DFT results

1. reaction AlCpCl* → Al(Cp)* + Cl* on Al/Ru-terminated RuAl(110): optB88-vdW//rev-vdW-DF2 (remark: the same calculation in rev-vdW-DF2 missed its lab check; an adsorbate's ring lies on the surface, and has nearly left its metal; the top lies below the separated reactants or products) activation barrier from the adsorbed reactant 0.43 eV
2. SiGe (F-43m) with Zn on 6.25% of the Ge sites (1.5×10²¹ cm⁻³), ordered alloy, periodic array of neutral dopants, at the undoped r2SCAN lattice: DFT-r2SCAN (remark: not checked against measurements) mean linear lattice strain if the cell were freed -0.032 %, linear lattice strain per dopant density -0.22 Å³, theoretical change in the band gap from the dopants' lattice strain alone -0.001 eV
3. H-covered AlN(0001)-(2×2) surface with N adatoms, reaction GeH4(g) + H* → GeH3* + H2(g) (exchange with a surface group; the molecule's H atom bonds to the surface group's H atom, and the rest of the molecule stays on the surface) at a surface N adatom, cell cross-section 1.00 nm² parallel to the surface: rev-vdW-DF2//r2SCAN+rVV10 (remark: not checked against measurements) activation barrier (from the adsorbed state) 2.66 eV, transition-state energy (relative to the separated reactants) 2.44 eV, overall barrier (largest rise from any state to a later one, desorption included) 2.66 eV
4. HfZrO<sub>4</sub> [Pc], point defect Al<sub>Hf</sub>, overall spin moment 2 μB when the defect charge is +1, 1 μB when it is 0: HISS (remark: the same atoms are lower as another defect) mass-weighted displacement ΔQ between the charge states (+1/0) 3.39 amu^½ Å, largest displacement of an atom between the charge states (+1/0) 0.17 Å
5. glassy GeSe, reaction Ge-Se + HCl → Ge-Cl + H-Se of one molecule with one Ge-Se bond, molecule-free starting geometry, one bond chosen for a low-lying saddle point: length 2.55 Å, target Ge attached to 2 Se, departing Se attached to 2 Ge at 107° relative to the bond: r2SCAN+rVV10 (remark: a learned potential made the glass) Bader charge of the attacked Ge 0.72 e, Bader charge of the leaving Se -0.62 e
6. glassy InGaZnO<sub>4</sub>, reaction In-O + H2S → In-SH + H-O of one molecule with one In-O bond, one typical site: 2.19 Å bond, attacked In with 6 O neighbors, leaving O with 4 In neighbors, angles to the bond 108°, 112° and 139°: PBE0-D3(BJ) on r2SCAN+rVV10 geometries (remark: a learned potential made the glass; the attacked bond doesn't fully break) theoretical gap of the cell at Γ (at the transition state) 2.89 eV, theoretical gap of the cell at Γ (in the product) 2.75 eV
7. rutile GeO<sub>2</sub>, point defect W<sub>Ge</sub>, charge +1, spin 1/2, about D2h symmetry, nucleus: Ge with 6 O at 1.85 to 1.92 Å, 2.95 Å from the atom with the most spin, mean of 2 alike: PBEsol on HSE06 geometries net spin on the atom (in its Voronoi cell) 0.028 electrons
8. Ca-Si co-doped wurtzite GaN with 8.33% Ca and 8.33% Si on the cation sites, (0001) film, 0% biaxial strain, one Ga<sub>40</sub>Ca<sub>4</sub>Si<sub>4</sub>N<sub>48</sub> SQS: DFT (LDA) (remark: not checked against measurements) longitudinal sound speed along c at open circuit 7.86 km/s